Simulation summary

SevenNet-0 (machine-learned potential) run on Li2Mg3As2S (space group P4/mmm), Sb substituting for As, 1 in 8 finished: substitution energy = 0.49 eV
GGA-PBEsol run on GeSi₂ (space group P3m1), gallium dopant on a silicon site (next to 3 Ge and 1 Si), 1 out of 16 finished: substitution energy = 0.37 eV
MACE-MPA-0 (machine-learned potential) run on Hf₄C₃N (space group P4/mmm), oxygen dopant on a nitrogen site, +1.6% (001) epitaxial strain, dopant fraction 1/4 finished: substitution energy = -1.70 eV
MACE-MPA-0 (machine-learned potential) run on delta-AuSn, lead dopant on a tin site, 1 out of 16 finished: substitution energy = 0.20 eV
TPSS run on Sr₃Sc₂Cu₂O₅S₂ (space group I4/mmm), selenium dopant on a sulfur site, 1 out of 4 (remark: doubtful: it includes the strain energy of another functional's geometry) finished: substitution energy = 0.05 eV
PET-OMat-S+D3(BJ) (machine-learned potential) run on W₃MoS₅Se₃ (space group Cm), arsenic dopant on a selenium site (site 1 of 3), 1 out of 6 finished: substitution energy = 1.11 eV
GGA-PBE run on Zr2NbN3 (space group P-3m1), F substituting for N (next to 6 Zr), 1 in 12 finished: substitution energy = 0.46 eV
GGA-PBEsol run on Ga₂AlN₃ (space group P3m1), silicon dopant on a gallium site (site 2 of 2), 1 out of 8 (remark: doubtful: it includes the strain energy of another functional's geometry) finished: substitution energy = 0.25 eV
r²SCAN run on majindeite (Mg₂Mo₃O₈), phosphorus dopant on an oxygen site (next to 1 Mg and 3 Mo), 1 out of 16 (remark: doubtful: it includes the strain energy of another functional's geometry) finished: substitution energy = 5.10 eV
GGA-PBE run on ScInAl₂N₄ (space group I4̄), lead dopant on an indium site, 1 out of 4 finished: substitution energy = 2.21 eV
optB88-vdW run on Bi₃SbTe₆ (space group P1), arsenic dopant on a tellurium site (site 1 of 6), 1 out of 18 (remark: doubtful: it includes the strain energy of another functional's geometry) finished: substitution energy = 0.96 eV
RPBE run on NbSi₂C₃ (space group P3m1), phosphorus dopant on a carbon site (next to 1 Nb and 3 Si), 1 out of 12 (remark: doubtful: it includes the strain energy of another functional's geometry) finished: substitution energy = -0.07 eV
r²SCAN run on WGeSi (space group I4mm), indium dopant on a germanium site, 1 out of 9 (remark: doubtful: it includes the strain energy of another functional's geometry) finished: substitution energy = 1.26 eV
GGA-PBE run on CsKAgGaF6 (space group F-43m), Rb substituting for Cs, 1 in 4 finished: substitution energy = -0.08 eV
GGA-PBEsol run on SnSiS2Se2 (space group C2), Al substituting for Si, under +3% of biaxial strain in the (001) plane ({110} on the underlying tetragonal axes), 1 in 5 finished: substitution energy = 0.36 eV
PBE+D3(BJ) run on WMoS4 (space group P-3m1), P substituting for S (site 3 of 4), 1 in 32 finished: substitution energy = 1.83 eV